Computed values

Calculations on α-Al2O3 in R-3c ((0001) biaxial strain, ε = -3.6%) with GGA-PBE yield a min. optical phonon freq. at Γ (imag. as negative) of 306.0 cm^-1 and a mean electronic dielectric constant ε_∞ of 3.192. Measurements on unstrained Al2O3 (R-3c) find an electronic permittivity of 3.1 (single crystal, 300 K).

Calculations on calcite-type AlBO3 in R-3c ((0001) biaxial strain, ε = +1.5%) with GGA-PBEsol yield a min. optical phonon freq. at Γ (imag. as negative) of 311.9 cm^-1, a mean electronic dielectric constant ε_∞ of 3.274, a long-wavelength index of refraction (isotropic average) of 1.809 and an extraordinary minus ordinary refractive index of -0.095.

Calculations on AlTa in P4/mmm with PBE+rVV10L yield a min. optical phonon freq. at Γ (imag. as negative) of 213.9 cm^-1.

With GGA-PBEsol, we obtain for MgS4Sc2 in Fd-3m (relaxed from Fd-3m) a min. optical phonon freq. at Γ (imag. as negative) of 86.47 cm^-1, a mean electronic dielectric constant ε_∞ of 6.607, a long-wavelength index of refraction (isotropic average) of 2.571 and an extraordinary minus ordinary refractive index of 0.000.

Calculations on In2SeS in P-6m2 with PBE+D4 yield a min. optical phonon freq. at Γ (imag. as negative) of 21.42 cm^-1.

With GGA-PBE, we obtain for BiNaO2 in R-3m a min. optical phonon freq. at Γ (imag. as negative) of -114.9 cm^-1.

Calculations on HfN2Ti in P4/mmm (+0.8% uniaxial strain parallel to [110]) with r²SCAN yield a min. optical phonon freq. at Γ (imag. as negative) of 202.8 cm^-1.

With GGA-PBE, we obtain for KAgO in F-43m a min. optical phonon freq. at Γ (imag. as negative) of 63.52 cm^-1.